Relaxed structures from a DFT study of the reaction SiHCl3* → SiHCl2* + Cl* on Si-terminated Mo3Si(110) precovered with 5.9 I per nm²

They can include metastable forms and reference structures, such as a clean host or a free molecule. Learned potentials proposed many of the starting structures, and made any amorphous part.

A slab (I8Mo48Si24), relaxed in rev-vdW-DF2 with the first 32 atoms held:
80
Lattice="11.9807 0 0 -3.9936 11.2955 0 0 0 27.5" pbc="T T F"
Si 5.99 0 6
Si 9.984 1.412 6
Si 1.997 2.824 6
Si 5.99 4.236 6
Si -1.997 5.648 6
Si 1.997 7.06 6
Si 5.99 8.472 6
Si -1.997 9.884 6
Mo 0.499 0.706 6.865
Mo 3.494 0.706 6.865
Mo -0.499 3.53 6.865
Mo 8.486 3.53 6.865
Mo 4.493 6.354 6.865
Mo 7.488 6.354 6.865
Mo 0.499 9.178 6.865
Mo 3.494 9.178 6.865
Mo 7.987 0.706 7.729
Mo 5.99 2.118 7.729
Mo 3.994 3.53 7.729
Mo 1.997 4.942 7.729
Mo 0 6.354 7.729
Mo -1.997 7.766 7.729
Mo 7.987 9.178 7.729
Mo 5.99 10.589 7.729
Mo 1.498 2.118 8.594
Mo 10.483 2.118 8.594
Mo 6.489 4.942 8.594
Mo 9.485 4.942 8.594
Mo 2.496 7.766 8.594
Mo 5.491 7.766 8.594
Mo -1.498 10.589 8.594
Mo 1.498 10.589 8.594
Si 3.993 1.411 9.441
Si 7.992 2.815 9.431
Si 0.001 4.226 9.433
Si 7.976 7.053 9.431
Si -0.003 8.471 9.432
Si 3.989 9.886 9.428
Si 0.001 0.018 9.457
Si 3.984 5.631 9.458
Mo 9.44 0.603 10.336
Mo 6.567 0.789 10.322
Mo 5.429 3.456 10.309
Mo 1.45 6.27 10.312
Mo -1.423 6.433 10.311
Mo -2.571 9.119 10.309
Mo 6.527 9.3 10.316
Mo 2.54 3.582 10.357
Mo 9.983 3.521 11.091
Mo 7.98 4.929 11.133
Mo 5.983 6.354 11.138
Mo 3.998 7.77 11.106
Mo 1.993 9.172 11.134
Mo -0.002 10.593 11.097
Mo 1.993 0.707 11.178
Mo 0 2.104 11.183
Mo 8.403 7.666 12.008
Mo 4.371 1.988 12.109
Mo 7.604 2.317 12.108
Mo 0.396 4.772 12.075
Mo 3.595 5.052 12.149
Mo -0.364 7.921 12.106
Mo 4.343 10.371 12.188
Mo 7.606 10.716 12.293
Si 6.017 0.025 12.664
Si 9.969 1.366 12.694
Si 5.916 4.154 12.681
Si -2.015 5.705 12.662
Si 1.964 7.024 12.687
Si 6.051 8.507 12.663
Si -2.001 9.852 12.701
Si 2.03 2.872 12.884
I -0.623 4.939 14.741
I 4.883 1.034 14.782
I 8.62 2.299 14.792
I 3.247 6.091 14.832
I -0.771 8.824 14.82
I 4.131 9.814 14.898
I 7.682 10.644 15.036
I 1.731 2.449 15.464
